Simulation summary

| Compound | Space group | Case | Method | Remark | CBM effective mass [m0] |
|---|---|---|---|---|---|
| CdZn5Se4Te2 | P31m | - | GGA-PBEsol | - | 0.09 |
| GaB3N4 | Imm2, orthorhombic | at p = 4 GPa | r2SCAN+D4 | - | 0.47 |
| C22H12N2O2S | P-1, triclinic | at p = 1 GPa | DFT-LDA | doubtful | 4.08 |
| La2Te2S | R-3m, rhombohedral | (0001) biaxial strain, ε = +3% | r2SCAN+D3(BJ) | - | 0.75 |